Calculations on one Ar atom in amorphous Si3N4 with rev-vdW-DF2 on r²SCAN+rVV10 geometries (remark: not checked against measurements; a learned potential made the glass; in some cells a lower path may be missing, or the gas only turns or shifts at the saddle, or counted from a lower form of the glass) yield a barrier to permeation (highest point of the easiest path through the glass, relative to the free gas, median over 5 cells) of 6.99 eV and a barrier to diffusion (highest point of the easiest path through the glass, relative to the lowest site, median over 5 cells) of 5.76 eV. Calculations on gaseous PhSH (name: benzenethiol) with CCSD(T)//ωB97X-D3(BJ) yield a vertical ionization energy of 8.43 eV and an adiabatic ionization energy of 8.32 eV. With ωB97X-D3(BJ), we obtain for gaseous SiOFBr (name: bromofluorooxosilicon) a harmonic wavenumber (mode 1 of 6 in ascending order) of 220 cm-1, a harmonic wavenumber (mode 2 of 6 in ascending order) of 285 cm-1, a harmonic wavenumber (mode 3 of 6 in ascending order) of 321 cm-1, a harmonic wavenumber (mode 4 of 6 in ascending order) of 488 cm-1, a harmonic wavenumber (mode 5 of 6 in ascending order) of 912 cm-1 and a harmonic wavenumber (mode 6 of 6 in ascending order) of 1322 cm-1. With LAK on r²SCAN geometries, we obtain for an In atom (bonded to 5 O at 2.07 to 2.23 Å) in amorphous oxide of In and Zn in the atomic ratio 5:1 (non-defective cell, melt-quench realization 1) (remark: such values missed their lab check, which had only other elements; a learned potential made the glass) a quadrupole coupling C_Q of ¹¹⁵In of 166 MHz. Calculations on monoclinic (P21/c) HfO2 with Mg on 6.25% of the cation sites and compensating vacancies on 3.12% of the O sites (clamped to the polar phase's (001) plane at +2% biaxial strain, in its own lowest orientation, one quasi-random Hf30Mg2O62 cell) with r²SCAN+rVV10 (remark: not checked against measurements) yield a shortest edge of the pseudocubic cell of 5.105 Å, a middle edge of the pseudocubic cell of 5.124 Å and a longest edge of the pseudocubic cell of 5.308 Å. Calculations on the complex formed by an interstitial sodium atom and sulfur on the oxygen site in quartz (silicon dioxide) (P3₂21, No. 154) (net charge -1 e) with r²SCAN (remark: such values missed their lab check) yield an initial-state O 1s binding-energy shift from the perfect crystal (one atom 3.8 Å from the defect's centre) of -0.06 eV, an initial-state O 1s binding-energy shift from the perfect crystal (one atom 4.1 Å from the defect's centre) of -0.03 eV, an initial-state O 1s binding-energy shift from the perfect crystal (one atom 4.4 Å from the defect's centre) of -1.17 eV, an initial-state O 1s binding-energy shift from the perfect crystal (one atom 4.5 Å from the defect's centre) of -1.66 eV, an initial-state O 1s binding-energy shift from the perfect crystal (one atom 4.8 Å from the defect's centre) of -1.54 eV and an initial-state O 1s binding-energy shift from the perfect crystal (one atom 4.9 Å from the defect's centre) of -1.23 eV. With LAK on r²SCAN geometries, we obtain for an O atom (bonded to 3 Ga; 3.18 Å from the defect) at an O vacancy holding one H (charge +1; as H on metal; the missing O was bonded to 2 Ga and 1 Zn; nearest metals Zn at 1.9 Å, Ga at 2.1 Å, Ga at 2.2 Å, Ga at 3.2 Å and Zn at 3.2 Å) in amorphous oxide of Ga and Zn in the atomic ratio 1:1 (remark: such values missed their lab check; a learned potential made the glass) a quadrupole coupling C_Q of ¹⁷O of 4.94 MHz. Calculations on gaseous InMe2(dmp) (name: (3-dimethylaminopropyl)dimethylindium (DADI)) with ωB97X-D3(BJ) yield a zero-point energy of 6.541 eV. Calculations on BH₃* → BH₂* + H* on acac-precovered Rh(111) (1.3 acac/nm²) (1.57 nm² cell, acac: acetylacetonate) with rev-vdW-DF2 (remark: this method missed its lab check on clean surfaces' barriers; any barrier to entering the layer is left out) yield an energy of the transition state relative to the gas-phase reactant of -2.58 eV. With RPBE//rev-vdW-DF2, we obtain for the elementary step CH₂CCCCH* + O* → CHCCCCH* + OH* on Mo(110) an activation barrier from the separately adsorbed reactants of 1.64 eV. With PBE0-D3(BJ)//ωB97X-D3(BJ), we obtain for gas-phase CBr₂ fragmenting into CBr and atomic bromine (remark: not checked against measurements) a bond dissociation energy at 0 K of 2.75 eV. Calculations on the reaction CH3CH(CH)NC(CH3)NCH(CH2)CH3* → CH3CH(CH)NC(CH3)NCH(CH)CH3* + H* on Co(0001) with optB88-vdW//rev-vdW-DF2 (remark: not checked against measurements) yield a reaction energy (each species adsorbed separately) of -0.17 eV. Calculations on rhombohedral SrNi₁₂B₆ (R3̄m, No. 166) (structure optimized with r2SCAN) with LAK + Boltzmann transport with a constant mean free path (remark: the same calculation in r2SCAN missed its lab check) yield an apparent carrier density from the size of the mean Hall coefficient at 295 K of 5.93 ×10²² cm⁻³ and a Hall mobility at 295 K per nm of mean free path of 0.745 cm²/(V s). With harmonic transition-state theory on r²SCAN+rVV10//rev-vdW-DF2, we obtain for H atom transfer from adsorbed SiHCl to the Si-terminated (112) surface of tetragonal MoSi₂, leaving SiCl* (remark: the same calculation in rev-vdW-DF2 missed its lab check on barriers; the barrier may be too low, as DFT didn't follow the whole path) a log10 of the forward rate constant in s⁻¹ (200 °C) of 5.9, a log10 of the forward rate constant in s⁻¹ (300 °C) of 7.2 and a log10 of the forward rate constant in s⁻¹ (400 °C) of 8.0. Calculations on fluorine on the oxygen site in tetragonal strontium titanium oxide (charge +1, on the O site with 2 Ti at 1.96 Å and 4 Sr at 2.67 to 2.85 Å, atom: Ti with 5 O at 1.81 to 1.98 Å and 1 F at 2.11 Å, 2.1 Å from the defect) with HSE06 ΔSCF on r²SCAN geometries (remark: such values missed their lab check, which had only other elements) yield a core-level Ti 2p binding-energy shift (relative to the perfect crystal) of -0.06 eV. Calculations on an ordered monolayer of the thiol C2H6S (R-SH → RS* + ½ H2, R = ethyl) on bare Ni(111) surface with r²SCAN+rVV10 on rev-vdW-DF2 geometries (remark: not checked against measurements; a small difference, which magnifies errors) yield a reaction energy per added molecule (on going from 3.85 to 4.81 per nm², negative if favourable) of -2.0 eV and a reaction energy per added molecule (on going from 4.81 to 5.50 per nm², negative if favourable) of -1.7 eV.